First-principles data

With PBE0-D3(BJ)//ωB97X-D3(BJ), we obtain for the gas-phase dissociative electron attachment e⁻ + GaH2Ph → GaH2 + Ph⁻ (remark: not checked against measurements) a thermodynamic energy threshold E_thr at 0 K of 2.68 eV.
Calculations on gaseous TaBr (name: tantalum monobromide) with ωB97M-V//ωB97X-D3(BJ) (remark: not checked against measurements; a ground state's spin is unsure) yield an adiabatic electron affinity of 1.28 eV.
With r²SCAN, we obtain for an O atom (bonded to 1 In, 1 Ga and 1 Zn; 1.62 Å from the defect) at interstitial H (charge -1; as a hydroxyl; nearest metals Ga at 2.3 Å, Zn at 2.4 Å, Zn at 2.7 Å, Ga at 2.8 Å and In at 2.9 Å) in amorphous InGaZnO4 of low density (5.53 g/cm³) (remark: not checked against measurements; a learned potential made the glass; metals trap two of the electrons, and in HSE06 such forms are almost never as stable as charge +1; without the cell's charged background, about 0.2 eV higher per unit of positive charge; with the core hole its sign may differ) an initial-state O 1s core-level binding energy shift relative to the O average in the defect-free film of 0.30 eV and a ΔEB(O 1s, initial state) with respect to the same site in the defect-free cell of 0.40 eV.
Calculations on the symmetric (111)[1-10] tilt boundary of a rutile SnO₂ bicrystal with r²SCAN (remark: from thin grains and few k-points, so it can be tenths of an eV off) yield a highest occupied state energy referenced to the bulk valence-band maximum of -0.02 eV and a lowest unoccupied level relative to the bulk conduction band minimum of -0.09 eV.
Calculations on the reaction Hf* + Hacac(g) → Hf(acac)* + H* (on O) at a top Hf atom (originally bonded to 6 O) on clean m-HfO₂(-111) (surface unit cell of 1.31 nm²) with ωB97M-V//r2SCAN+rVV10 (remark: not checked against measurements) yield a reaction energy of the ligand's uptake of -3.03 eV.
With r2SCAN ΔSCF on r2SCAN+rVV10 geometries, we obtain for an N atom (in C4H13N2Sn; bonded to 2 C and Sn; accepting an H bond from O; one of 2 alike) of the adsorbed product of the step O-Sn(NMe2)3* → O-SnH(NMe2)2* + MeN=CH2 (earlier: Sn(NMe2)4 binds at O-H and loses NMe2 as HNMe2) on (101)-oriented α-cristobalite SiO₂ with a single-silanol surface concentration of 4.9 × 10¹⁴ cm⁻² (θ = 0.61 nm⁻²) (remark: its lab check passed, but had no case like this; the product may have lower forms) a N 1s core-electron binding energy (CEBE) from the adsorbate-free substrate's vacuum level on a scale anchored to one measured line of 404.49 eV.
With PBE0-D3(BJ), we obtain for the gas-phase reaction SiH2(AsH3) → SiH2 + AsH3 (remark: a species has a lower, rearranged form) a d(Si-As) to the leaving ligand in the reactant of 2.419 Å, a total bond order to the leaving ligand (Wiberg-Mayer analysis) of 0.83, a relaxed force constant of the dissociating bond of 99 N/m, a q_Bader(leaving ligand) in the reactant of 0.05 e and a vertical bond dissociation energy, electronic energy only of 116 kJ/mol.
Calculations on the reaction BHCl2* → BHCl* + Cl* on Mo(321) with RPBE//rev-vdW-DF2 yield an activation barrier relative to the adsorbed reactant of 0.06 eV and a transition-state energy referenced to the vapor-phase reactant of -1.35 eV.
With r2SCAN + transition-state theory with r2SCAN vibrations, we obtain for a monovacancy at the hcp-Ru(10-11) surface (bulk-terminated, minimum-surface-energy termination) (remark: this method missed its lab check on pure metals' adatoms; may include the magnetism of the slab's underside; uses lower magnetic states in which it wasn't relaxed) a log10 D of the defect itself, not weighted by its concentration, in cm²/s at 300 °C across [010] of -13.3, a lg(δD_s) for surface mass transport across [010] (δD_s in cm³/s, 100 °C) of -44.0, a lg(δD_s) for surface mass transport across [010] (δD_s in cm³/s, 300 °C) of -31.5 and a lg(δD_s) for surface mass transport across [010] (δD_s in cm³/s, 400 °C) of -28.1.
Calculations on layered hexagonal (held flat) ZnO with Mg on 33.3% of the cation sites (clamped to the wurtzite phase's (0001) plane at 0% biaxial strain, one quasi-random Zn32Mg16O48 cell) with r2SCAN+rVV10 (remark: not checked against measurements) yield an a lattice parameter of 3.239 Å and a cell length c of 4.679 Å.
With DD-RSH-CAM, we obtain for a silver interstitial defect in wurtzite AlN in P6₃mc (remark: a lower state may be missing; this method missed its lab check on levels) a ZPL energy for electron capture by the +2 charge state of 5.47 eV, a Franck–Condon relaxation energy on electron trapping by the +2 charge state of 0.86 eV, a mean energy of the phonons coupled to electron capture by a center of charge +2 of 68 meV, a lower limit on the Huang–Rhys factor for electron capture by a center of charge +2 of 12.5, a classical ΔEb for nonradiative electron capture at charge +2 of 6.22 eV and a peak emission energy Eem for electron capture at charge +2 (if radiative) of 4.61 eV.
With r2SCAN+rVV10, we obtain for w-Al₀.₈₃Sc₀.₁₇N:Lu with Lu at 12.5% of cation sites (stress-free, single Al₃₄Sc₈Lu₆N₄₈ special quasirandom structure, collective polarization reversal through the hexagonal-BN-like intermediate) an average anion displacement during polarization switching, measured against the cations of 1.077 Å and an effective anion charge averaged over the switching path of -3.01 e.
With HSE, we obtain for the fluorine-vacancy pair (F_O–Vac_O) in monoclinic ZrO₂ (charge 0, spin 1/2, on the O site with 4 Zr at a mean 2.21 Å and the O site with 3 Zr at a mean 2.09 Å, about C1 symmetry, nucleus: Zr with 6 O at 2.04 to 2.31 Å, 3.33 Å from the atom with the most spin) (remark: hardly checked against measurements for such a metal; much of the isotropic part may be the PAW potential's error; the isotropic part is numerically unsure by about 3 MHz; the orbital term is left out, and may be large; the isotropic part lacks core polarization) a ⁹¹Zr isotropic hyperfine coupling constant of 7.04 MHz.
Calculations on the reaction Ge-H* + BCl3 → Ge-BCl2* + HCl on Ge(100)-(2×1), with one H on each dimer atom (1.28 nm² cell, gas at 10 Pa) with transition-state theory on r2SCAN+rVV10 (remark: this method missed its lab check on sticking probabilities; with estimated vibrations) yield a log10 of the attempt frequency for reaction from the adsorbed state in s⁻¹ at 250 °C of 12.6 and a log10 k_fwd (k_fwd in s⁻¹, adsorbed reactant) at 250 °C of -0.1.
With PBEsol + dilute-defect thermodynamics with r2SCAN vibrations, we obtain for a lithium vacancy defect in Al₃Li in Pm-3m (remark: the same calculation in r2SCAN missed its lab check on diffusion in compounds) a log10 ceq (per lattice site) at 400 °C, stoichiometric composition of -5.4, a log10 of the equilibrium defect concentration per lattice site at 400 °C with 0.2 at.% excess Al of -5.3 and a log10 of the equilibrium defect concentration per lattice site at 400 °C with 0.2 at.% excess Li of -5.4.
With scalar-relativistic r2SCAN, we obtain for an isolated neutral Cu–Cs atom pair (lowest-energy electronic state found) (remark: the basis may hold a barely bound electron too tightly) an energy of the next electron configuration found above the lowest at 0.4 Å separation of 0.20 eV.
With ωB97M-V//ωB97X-D3(BJ), we obtain for the gas-phase protolysis BCl3 + HI → BCl2I + HCl (remark: this method missed its lab check on activation energies) an enthalpic barrier at 298 K from infinitely separated reactants along the singlet reaction path of 108.7 kJ/mol.
With LDA on r2SCAN+rVV10 geometries, we obtain for La-doped 180° (010) domain wall (La on the Hf site) in the polar orthorhombic Pca2_1 phase of Hf₀.₅Zr₀.₅O₂ (with the tetragonal pattern kept and the polar layers in register, cations ordered in planes that alternate along c, at -2% biaxial strain across the polar axis, charge -1, defect at (0, 0, 0) of the non-polar parent's cell, one defect per 53 Å² of wall) (remark: not checked against measurements; the periodic cell distorts the wall's potential step; uncorrected for its images' field, which can attract the wall) a magnitude of the defect energy difference between the two domains of 0.033 eV.
Calculations on h-BN-like AlN with 16.7% Sc substitution on the cation sublattice, layers constrained to be planar (on a wurtzite-phase (0001) template at +3% epitaxial strain, single quasirandom Al₄₀Sc₈N₄₈ supercell) with GGA-PBEsol (remark: the same calculation in HSE06 missed its lab check) yield a theoretical band-gap energy (counting any defect levels) of 2.00 eV.
Calculations on gaseous SnBrI2⁻ (singlet, anion of: bromodiiodotin) with ωB97X-D3(BJ) yield a vibrational zero-point energy of 0.046 eV.
Calculations on Al(110) slab, initially bare, with Cl surface coverage of 13.3 atoms per square nanometre (surface unit cell of 0.90 nm²) with rev-vdW-DF2//r2SCAN+rVV10 (remark: a rebuilt layer, which a real surface needn't reach; r2SCAN+rVV10 missed its lab check on level shifts) yield a work function (WF) of 5.67 eV and a shift in work function (ΔΦ) caused by the surface modification of 1.41 eV.
Calculations on rhodium at the gallium position in wurtzite GaN (defects of charge +2 at 1 × 10²⁰ cm⁻³, no scattering by free electrons or holes) with r2SCAN + T-matrix and Boltzmann transport (remark: this method missed its lab check on dopants that give free carriers; the defect's scattering is probably a little low) yield a mean phonon-defect scattering rate at 1 THz (force-constant perturbation only) of 0.021 ns⁻¹, a mean phonon-defect scattering rate at 1.5 THz (force-constant perturbation only) of 0.12 ns⁻¹, a mean phonon-defect scattering rate at 2 THz (force-constant perturbation only) of 0.45 ns⁻¹, a mean phonon-defect scattering rate at 3 THz (force-constant perturbation only) of 4.2 ns⁻¹, a mean phonon-defect scattering rate at 4 THz (force-constant perturbation only) of 58 ns⁻¹ and a mean phonon-defect scattering rate at 6 THz (force-constant perturbation only) of 46 ns⁻¹.
With r²SCAN, we obtain for H_i defect in amorphous In-Ga-Zn oxide, cation ratio In:Ga:Zn = 1:1:4 (structure 2, 156 atoms per cell) (remark: a learned potential made the glass; not checked against measurements; the RPA puts such levels lower in energy) an E_CBM − ε(+1/-1) for the lowest-energy site at each q (hydride only at q = -1) of -1.13 eV.
With r2SCAN+rVV10//rev-vdW-DF2, we obtain for cyclo[CCCH2CHCHCCH2CH] adsorbed on Rh(211) (remark: the same calculation in rev-vdW-DF2 missed its lab check; the slab's lower magnetic state isn't used) a ΔEf [CH₄(g)/H₂(g) reference] of 8.53 eV.